Simulation summary

Calculations on the aqueous conversion of [Bi(OH)3] (trigonal pyramidal, singlet) to [Bi(OH)3(H2O)] (seesaw, singlet) (reaction balanced with liquid water) with LC-ωPBE-D3(BJ)/SMD//B3LYP-D4 with no outer waters (remark: not checked against measurements) yield a Gibbs energy change under standard-state conditions at 25 °C of 11.0 kJ mol⁻¹. With ωB97M-V/SMD//B3LYP-D4 with no outer waters, we obtain for the aqueous conversion of [NbO(HPO4)(OH)2(H2O)]⁻ (distorted octahedral, singlet, ligand bound by 2 phosphoryl O, protonated at phosphoryl O) to [NbO(H2PO4)(OH)3(H2O)]⁻ (octahedral, singlet, ligand bound by 1 phosphoryl O, protonated at phosphoryl O ×2) (balanced by liquid water; ligand, in any protonation state: phosphate) (remark: not checked against measurements) a Gibbs energy change under standard-state conditions at 25 °C of 19.5 kJ mol⁻¹. With ωB97M-V/SMD//B3LYP-D4 with no outer waters, we obtain for the aqueous conversion of [VF3(H2O)3]⁻ (octahedral, quartet) to [VF3(H2O)2]⁻ (square pyramidal, quartet) (reaction balanced with liquid water) (remark: not checked against measurements) a Gibbs energy change under standard-state conditions at 25 °C of 16.0 kJ mol⁻¹. Calculations on the aqueous conversion of [Hg(NH3)3(H2O)2]²⁺ (trigonal bipyramidal, singlet) to [Hg(NH3)3]²⁺ (T-shaped, singlet) (balanced by liquid water) with r2SCAN-D4/SMD//B3LYP-D4 with no outer waters (remark: not checked against measurements) yield a Gibbs energy change under standard-state conditions at 25 °C of -4.4 kJ mol⁻¹. With ωB97M-V/SMD//B3LYP-D4 with 12 explicit outer waters and a learned potential's vibrations, we obtain for the aqueous conversion of [Zn(NO3)(OH)(H2O)3] (square pyramidal, singlet, ligand bound by 1 O) to [Zn(NO3)(OH)(H2O)4] (octahedral, singlet, ligand bound by 1 O) (balanced by liquid water; ligand, in any protonation state: nitrate) (remark: not checked against measurements; unsure by about 10 kJ/mol) a Gibbs energy change under standard-state conditions at 25 °C of 15.0 kJ mol⁻¹. With ωB97M-V/SMD//B3LYP-D4 with no outer waters, we obtain for the aqueous conversion of [La(SO4)(H2O)7]⁺ (capped square antiprismatic, singlet, ligand bound by 2 sulfuryl O) to [La(SO4)(H2O)7]⁺ (square antiprismatic, singlet, ligand bound by 1 sulfuryl O) (ligand, in any protonation state: sulfate) (remark: not checked against measurements) a Gibbs energy change under standard-state conditions at 25 °C of 10.3 kJ mol⁻¹. Calculations on the aqueous conversion of [Cu(P2O7)(H2O)4]²⁻ (octahedral, doublet, ligand bound by 2 phosphoryl O) to [Cu(HP2O7)(OH)(H2O)2]²⁻ (square pyramidal, doublet, ligand bound by 2 phosphoryl O, protonated at phosphoryl O) (balanced by liquid water; ligand, in any protonation state: pyrophosphate) with ωB97M-V/SMD//B3LYP-D4 with no outer waters (remark: not checked against measurements) yield a Gibbs energy change under standard-state conditions at 25 °C of 9.5 kJ mol⁻¹. With LC-ωPBE-D3(BJ)/SMD//B3LYP-D4 with no outer waters, we obtain for the aqueous conversion of [AsO2(HO2)2(OH)]²⁻ (trigonal bipyramidal, singlet, ligand bound by 2 O, protonated at O ×2) to [AsO2(HO2)(O2)]²⁻ (tetrahedral, singlet, ligand bound by 2 O, protonated at O) (balanced by liquid water; ligand, in any protonation state: peroxide) (remark: not checked against measurements) a Gibbs energy change under standard-state conditions at 25 °C of 1.0 kJ mol⁻¹. With PBE0-D3(BJ)/SMD//B3LYP-D4 with no outer waters, we obtain for the aqueous conversion of [SiF2(OH)2] (tetrahedral, singlet) to [SiF2(OH)2(H2O)] (trigonal bipyramidal, singlet) (reaction balanced with liquid water) (remark: not checked against measurements) a Gibbs energy change under standard-state conditions at 25 °C of 28.4 kJ mol⁻¹. Calculations on the aqueous conversion of [HfCl5(H2O)]⁻ (octahedral, singlet) to [HfCl5(H2O)2]⁻ (pentagonal bipyramidal, singlet) (reaction balanced with liquid water) with ωB97M-V/SMD//B3LYP-D4 with no outer waters (remark: not checked against measurements) yield a Gibbs energy change under standard-state conditions at 25 °C of 20.8 kJ mol⁻¹. With r2SCAN-D4/SMD//B3LYP-D4 with no outer waters, we obtain for the aqueous conversion of [NbO(NH2OH)(OH)3(H2O)] (distorted octahedral, singlet, ligand bound by 1 O on N, protonated at amine N) to [NbO(NH2O)(OH)2(H2O)2] (pentagonal bipyramidal, singlet, ligand bound by 1 O on N and 1 amine N) (balanced by liquid water; ligand, in any protonation state: hydroxylamine) (remark: not checked against measurements) a Gibbs energy change under standard-state conditions at 25 °C of -3.8 kJ mol⁻¹. With LC-ωPBE-D3(BJ)/SMD//B3LYP-D4 with no outer waters, we obtain for the aqueous conversion of [Pb(H2O)6]²⁺ (distorted pentagonal pyramidal, singlet) to [Pb(H2O)5]²⁺ (square pyramidal, singlet) (reaction balanced with liquid water) (remark: not checked against measurements) a Gibbs energy change under standard-state conditions at 25 °C of -7.9 kJ mol⁻¹. With r2SCAN-D4/SMD//B3LYP-D4 with no outer waters, we obtain for the aqueous conversion of [MoOF3(H2O)2] (distorted octahedral, doublet) to [MoOF3(H2O)] (square pyramidal, doublet) (reaction balanced with liquid water) (remark: not checked against measurements) a Gibbs energy change under standard-state conditions at 25 °C of 12.8 kJ mol⁻¹. With r2SCAN-D4/SMD//B3LYP-D4 with no outer waters, we obtain for the aqueous conversion of [Cu(HO2)(OH)(H2O)3] (square pyramidal, doublet, ligand bound by 1 O, protonated at O) to [Cu(O2)(H2O)] (linear, doublet, ligand bound by 1 O) (balanced by liquid water; ligand, in any protonation state: peroxide) (remark: not checked against measurements) a Gibbs energy change under standard-state conditions at 25 °C of 31.5 kJ mol⁻¹. With ωB97M-V/SMD//B3LYP-D4 with no outer waters, we obtain for the aqueous conversion of [Ti(SO4)2(H2O)4] (pentagonal bipyramidal, singlet, ligand bound by 3 sulfuryl O) to [Ti(SO4)2(H2O)4] (octahedral, singlet, ligand bound by 2 sulfuryl O) (ligand, in any protonation state: sulfate) (remark: not checked against measurements) a Gibbs energy change under standard-state conditions at 25 °C of 2.3 kJ mol⁻¹. With ωB97M-V/SMD//B3LYP-D4 with no outer waters, we obtain for the aqueous conversion of [Mn(NH2OH)(H2O)5]²⁺ (octahedral, sextet, ligand bound by 1 O on N, protonated at amine N) to [Mn(NH2OH)(H2O)6]²⁺ (capped trigonal prismatic, sextet, ligand bound by 1 amine N, protonated at O on N) (balanced by liquid water; ligand, in any protonation state: hydroxylamine) (remark: not checked against measurements) a Gibbs energy change under standard-state conditions at 25 °C of 10.4 kJ mol⁻¹. With PBE0-D3(BJ)/SMD//B3LYP-D4 with no outer waters, we obtain for the aqueous conversion of [Cu(H2O)6]²⁺ (octahedral, doublet) to [Cu(H2O)5]²⁺ (square pyramidal, doublet) (balanced by liquid water) (remark: not checked against measurements) a Gibbs energy change under standard-state conditions at 25 °C of 2.9 kJ mol⁻¹. With LC-ωPBE-D3(BJ)/SMD//B3LYP-D4 with no outer waters, we obtain for the aqueous conversion of [Sr(HPO4)(H2O)7] (square antiprismatic, singlet, ligand bound by 1 phosphoryl O, protonated at phosphoryl O) to [Sr(HPO4)(H2O)6] (pentagonal bipyramidal, singlet, ligand bound by 1 phosphoryl O, protonated at phosphoryl O) (balanced by liquid water; ligand, in any protonation state: phosphate) (remark: not checked against measurements) a Gibbs energy change under standard-state conditions at 25 °C of 4.8 kJ mol⁻¹. With PBE0-D3(BJ)/SMD//B3LYP-D4 with no outer waters, we obtain for the aqueous conversion of [Hf(O2)(OH)4(H2O)]²⁻ (distorted pentagonal bipyramidal, singlet, ligand bound by 2 O) to [Hf(O2)(OH)4]²⁻ (trigonal prismatic, singlet, ligand bound by 2 O) (balanced by liquid water; ligand, in any protonation state: peroxide) (remark: not checked against measurements) a Gibbs energy change under standard-state conditions at 25 °C of -12.3 kJ mol⁻¹. With r2SCAN-D4/SMD//B3LYP-D4 with no outer waters, we obtain for the aqueous conversion of [Co(H3SiO4)(H2O)5]²⁺ (octahedral, singlet, ligand bound by 1 O, protonated at O ×3) to [Co(H3SiO4)(H2O)5]²⁺ (octahedral, quintet, ligand bound by 1 O, protonated at O ×3) (ligand, in any protonation state: silicate) (remark: not checked against measurements) a Gibbs energy change under standard-state conditions at 25 °C of -0.1 kJ mol⁻¹. With PBE0-D3(BJ)/SMD//B3LYP-D4 with no outer waters, we obtain for the aqueous conversion of [Co(NH3)6]²⁺ (octahedral, quartet) to [Co(NH3)6]²⁺ (octahedral, doublet) (remark: not checked against measurements) a Gibbs energy change under standard-state conditions at 25 °C of 50.9 kJ mol⁻¹. Calculations on the aqueous conversion of [MoO3(H3SiO4)2(H2O)]²⁻ (distorted octahedral, singlet, ligand bound by 2 O, protonated at O ×6) to [MoO3(H3SiO4)2]²⁻ (trigonal bipyramidal, singlet, ligand bound by 2 O, protonated at O ×6) (balanced by liquid water; ligand, in any protonation state: silicate) with ωB97M-V/SMD//B3LYP-D4 with no outer waters (remark: not checked against measurements) yield a Gibbs energy change under standard-state conditions at 25 °C of -5.1 kJ mol⁻¹. With ωB97M-V/SMD//B3LYP-D4 with 12 explicit outer waters and a learned potential's vibrations, we obtain for the aqueous conversion of [Zn(C2H4O7P2)(H2O)4]²⁻ (octahedral, singlet, ligand bound by 2 phosphoryl O, protonated at alcohol O) to [Zn(C2H5O7P2)(OH)(H2O)]²⁻ (tetrahedral, singlet, ligand bound by 2 phosphoryl O, protonated at alcohol O and phosphoryl O) (balanced by liquid water; ligand, in any protonation state: 1-hydroxyethane-1,1-diphosphonate) (remark: not checked against measurements; unsure by about 10 kJ/mol) a Gibbs energy change under standard-state conditions at 25 °C of 45.0 kJ mol⁻¹. With ωB97M-V/SMD//B3LYP-D4 with no outer waters, we obtain for the aqueous conversion of [CoCl(OH)(H2O)3] (trigonal bipyramidal, quartet) to [CoCl(OH)(H2O)4] (octahedral, quartet) (reaction balanced with liquid water) (remark: not checked against measurements) a Gibbs energy change under standard-state conditions at 25 °C of 5.6 kJ mol⁻¹. Calculations on the aqueous conversion of [AsCl3] (trigonal pyramidal, singlet) to [AsCl3(H2O)] (seesaw, singlet) (reaction balanced with liquid water) with LC-ωPBE-D3(BJ)/SMD//B3LYP-D4 with no outer waters (remark: not checked against measurements) yield a Gibbs energy change under standard-state conditions at 25 °C of 14.0 kJ mol⁻¹. Calculations on the aqueous conversion of [FeCl(H2O)5]⁺ (octahedral, quintet) to [FeCl(H2O)4]⁺ (trigonal bipyramidal, quintet) (reaction balanced with liquid water) with PBE0-D3(BJ)/SMD//B3LYP-D4 with no outer waters (remark: not checked against measurements) yield a Gibbs energy change under standard-state conditions at 25 °C of 6.6 kJ mol⁻¹. Calculations on the aqueous conversion of [Nb(O2)3(H2O)]⁻ (roughly capped octahedral, singlet, ligand bound by 6 O) to [Nb(O2)3(H2O)2]⁻ (dodecahedral, singlet, ligand bound by 6 O) (balanced by liquid water; ligand, in any protonation state: peroxide) with r2SCAN-D4/SMD//B3LYP-D4 with no outer waters (remark: not checked against measurements) yield a Gibbs energy change under standard-state conditions at 25 °C of 7.3 kJ mol⁻¹. With LC-ωPBE-D3(BJ)/SMD//B3LYP-D4 with no outer waters, we obtain for the aqueous conversion of [Ca(C4H4O6)(H2O)5] (dodecahedral, singlet, ligand bound by 2 alcohol OH and 1 carboxyl O, protonated at coordinated alcohol O ×2) to [Ca(C4H4O6)(H2O)6] (capped square antiprismatic, singlet, ligand bound by 2 alcohol OH and 1 carboxyl O, protonated at coordinated alcohol O ×2) (balanced by liquid water; ligand, in any protonation state: L-tartrate) (remark: not checked against measurements) a Gibbs energy change under standard-state conditions at 25 °C of 19.0 kJ mol⁻¹. Calculations on the aqueous conversion of [Hf(C6H6O7)(H2O)5]²⁺ (dodecahedral, singlet, ligand bound by 1 alcohol OH and 2 carboxyl O, protonated at carboxyl O and coordinated alcohol O) to [Hf(C6H6O7)(H2O)5]²⁺ (square antiprismatic, singlet, ligand bound by 1 alcohol O and 2 carboxyl O, protonated at carboxyl O ×2) (ligand, in any protonation state: citrate) with ωB97M-V/SMD//B3LYP-D4 with no outer waters (remark: not checked against measurements) yield a Gibbs energy change under standard-state conditions at 25 °C of -2.7 kJ mol⁻¹. Calculations on the aqueous conversion of [NiF2(OH)(H2O)3]⁻ (distorted octahedral, triplet) to [NiF2(OH)(H2O)2]⁻ (square pyramidal, triplet) (reaction balanced with liquid water) with r2SCAN-D4/SMD//B3LYP-D4 with no outer waters (remark: not checked against measurements) yield a Gibbs energy change under standard-state conditions at 25 °C of 10.0 kJ mol⁻¹. Calculations on the aqueous conversion of [Ta(C7H5O2)(OH)4(H2O)] (distorted octahedral, singlet, ligand bound by 1 carboxyl O) to [Ta(C7H5O2)(OH)4] (octahedral, singlet, ligand bound by 2 carboxyl O) (balanced by liquid water; ligand, in any protonation state: benzoate) with LC-ωPBE-D3(BJ)/SMD//B3LYP-D4 with no outer waters (remark: not checked against measurements) yield a Gibbs energy change under standard-state conditions at 25 °C of 7.7 kJ mol⁻¹. With PBE0-D3(BJ)/SMD//B3LYP-D4 with no outer waters, we obtain for the aqueous conversion of [NbO2(OH)3]²⁻ (distorted trigonal bipyramidal, singlet) to [NbO(OH)5]²⁻ (octahedral, singlet) (reaction balanced with liquid water) (remark: not checked against measurements) a Gibbs energy change under standard-state conditions at 25 °C of 14.0 kJ mol⁻¹.